{"formula": "Nb2WSe2S4", "sg": "Cm", "xc": "r2SCAN+rVV10", "logarithmic volume derivative of the magnetic moment": 0.73, "bulk modulus [GPa]": 39.6}
{"formula": "FePd4Cu", "sg": "Cmmm", "xc": "DFT-r2SCAN", "logarithmic volume derivative of the magnetic moment": 0.05, "bulk modulus [GPa]": 178}